HSE06 hybrid DFT run on Fe₂CoB₂ in P2/m, #10 (remark: doubtful: the run may have ended in a false, metastable or unconverged electronic or spin state) finished: net magnetic moment = 1.46 μB per atom
HSE06 hybrid DFT run on Zr₂GaN in P6₃/mmc, #194, at the lattice parameters of Ti₂GaN finished: computed band gap = 0.00 eV
DFT (PBEsol) run on YSeCl in F-43m finished: formation energy = -1.98 eV per atom
PET-OMat-S (machine-learned potential) run on TlKHgTe in F-43m, #216 finished: lowest optical phonon at the zone centre (negative if imaginary) = 34.61 cm⁻¹